[r2SCAN+rVV10] β-SnS (space group Cmcm): share of Sn s in the valence edge = 42 %
[r2SCAN+rVV10] tin(II) bromide (space group Pnnm): share of Sn s in the valence edge = 34 %